A (100)-oriented surface of Ge2 O12 Y5 [C2/m] (top layer YGe2O4, then 4 O) was studied in r²SCAN, where its work function Φ equals 2.66 eV.
Within r²SCAN, a (110)-oriented surface of Al1 Fe1 Rh1 Ti1 [F-43m] (top layer Al1 Fe1 Rh1 Ti1, then Al1 Fe1 Rh1 Ti1) is found to have a surface energy σ of 2.75 J/m2.
Within r²SCAN, a (001)-oriented surface of Ir2 Pt1 V3 [P4/mmm] (top layer half a layer of Pt, then V) is found to have a site-projected magnetic moment of the outermost V atoms of 1.01 Bohr magnetons.
Within r2SCAN+U, a (010)-oriented surface of Cr2 O8 Sn1 Te1 [Cmmm] (top layer 2 O, then Cr2SnTeO4, from the bulk band edges) is found to have an ionisation energy of 6.99 eV.
A vacancy on the P sublattice (V_P) in P2 Sr2 Zn1 [Ibam] was studied in r2SCAN+rVV10 with HSE06 band edges (remark: further charges may be stable), where its emission FWHM at 300 K for electron capture in charge state +2 equals 0.36 eV.
Interstitial H in Cu2HgSiTe2Se2 [C2] (in the growth that favours it most) was studied in r2SCAN+rVV10 with HSE06 band edges, where its formation energy (charge +1, Fermi level at VBM) equals 1.28 eV and its formation energy (charge -1, Fermi level at VBM) equals 2.09 eV.
A (10-10)-oriented surface of Bi2 Br9 Cs3 [P-3m1] (top layer 2 Br, then CsBiBr, 2 Br and CsBiBr, from the bulk band edges) was studied in r2SCAN+rVV10, where its ionisation energy equals 6.29 eV.
Within r2SCAN with HSE06 band edges, MgSe2O5 [Pbcn] is found to have a p-type pinning energy E_pin(p) − E_VBM of 0.73 eV and an EC − EF at the n-type dopability limit of 1.47 eV.
Within r²SCAN, a neutral vacancy on the Rh sublattice (V_Rh) in B19 MoRh (Rh-rich) is found to have a formation energy of the unrelaxed defect of 3.35 eV and a ΔM_net of 0.0 Bohr magnetons.
Within r2SCAN with HSE06 band edges, a vacancy on the Hg sublattice (V_Hg) in Cu1 Ga1 Hg2 S4 [I-4] (site 2c at 0 0.5 0.25, in the growth that favours it most) is found to have a ΔHf (EF = E_VBM + Eg/2) of 1.09 eV.
A Tb atom occupying a Mg lattice site (Tb_Mg) in Cr1 Mg1 O4 [Cmcm] was studied in HSE06 (remark: further charges may be stable; 4f levels left out), where its (0/+) defect level above the top of the valence band equals 2.68 eV and its (0/+) defect level below the bottom of the conduction band equals 1.11 eV.
A F atom occupying an O lattice site (F_O) in O6 Pb1 Ti2 [C2/m] (site 4i at 0.35 0 0.89) was studied in HSE06, where its (0/+) defect level above the top of the valence band equals 2.22 eV and its (0/+) defect level below the bottom of the conduction band equals 0.00 eV.
Within r²SCAN, a (111)-oriented surface of Ru2 Sc1 Ti1 [Fm-3m] (top layer half a layer of Sc, then Ru) is found to have a displacement of surface scandium atoms away from the middle of the slab of -0.07 Å.
The (021) surface of ScRhGa2 [Cmcm] (ending in Sc over Ga) was studied in r²SCAN, where its surface energy σ equals 1.50 J/m2.
Within r²SCAN, a (110)-oriented surface of Al1 Gd3 O6 [Cmc2_1] (top layer O, then Gd, O and Al) is found to have an occupied surface-state level above the bulk VBM of 0.18 eV, an energy of the lowest unoccupied surface state below the CBM of 0.64 eV and a mean of the two principal surface stresses (tension positive) of 0.2 N/m.
Within HSE06, a F atom occupying a Se lattice site (F_Se) in Cu1 Sc1 Se3 Sr1 [P2_1/m] (site 2e at 0.55 0.25 0.84) is found to have a (0/+) defect level above the top of the valence band of 1.27 eV and a (0/+) defect level below the bottom of the conduction band of 0.03 eV.
Interstitial N adjacent to a S atom occupying a C lattice site (N_i–S_C) in 4H-SiC was studied in HSE06, where its (-/+) defect level above the top of the valence band equals 2.85 eV and its (-/+) defect level below the bottom of the conduction band equals 0.29 eV.
A (100)-oriented surface of Ag3 Ge3 P6 Sn2 [I-43m] (top layer half a layer of Ge, then 2 Sn, from the bulk band edges) was studied in HSE06, where its ionisation energy equals 4.60 eV.
A Ni atom occupying a Si lattice site (Ni_Si) in ordered SiSe0.5S1.5 [Cm] was studied in r2SCAN+rVV10 with HSE06 band edges, where its (0/+) defect level above the top of the valence band equals 0.15 eV, its (0/+) defect level below the bottom of the conduction band equals 3.34 eV, its (-/0) defect level above the top of the valence band equals 1.49 eV, its (-/0) defect level below the bottom of the conduction band equals 2.00 eV, its (2-/-) defect level above the top of the valence band equals 2.69 eV and its (2-/-) defect level below the bottom of the conduction band equals 0.80 eV.
Within HSE06, a (010)-oriented surface of Ag2 In1 S4 Sb1 [Pmn2_1] (top layer Ag2S2, then Sb, from the bulk band edges) is found to have a conduction band minimum below the vacuum level of 4.28 eV.
Interstitial H in Nb2SiTe4 [P21/c] was studied in r2SCAN+rVV10 with HSE06 band edges, where its (0/+) defect level above the top of the valence band equals 0.16 eV and its (0/+) defect level below the bottom of the conduction band equals 0.22 eV.
N vacancy in Hf2N2S [Immm] was studied in r2SCAN with HSE06 band edges, where its (2+/3+) defect level above the top of the valence band equals 0.90 eV, its (2+/3+) defect level below the bottom of the conduction band equals 2.30 eV, its (+/2+) defect level above the top of the valence band equals 1.24 eV, its (+/2+) defect level below the bottom of the conduction band equals 1.96 eV, its (0/+) defect level above the top of the valence band equals 2.73 eV and its (0/+) defect level below the bottom of the conduction band equals 0.47 eV.
Within r2SCAN with HSE06 band edges, a F atom occupying an O lattice site (F_O) in B2O3-II (site 4a at 0 0.25 0.93) (remark: further charges may be stable) is found to have a (-/+) defect level above the top of the valence band of 5.89 eV and a (-/+) defect level below the bottom of the conduction band of 4.74 eV.
A vacancy on the W sublattice (V_W) in Aurivillius-phase Bi2W2O9 [Pbcn] was studied in r2SCAN with HSE06 band edges, where its number of unpaired spins in charge state +2 equals 0.00, its number of unpaired spins in charge state +1 equals 1, its number of unpaired spins in charge state 0 equals 0.00, its number of unpaired spins in charge state -1 equals 1, its number of unpaired spins in charge state -2 equals 0.00 and its number of unpaired spins in charge state -3 equals 1.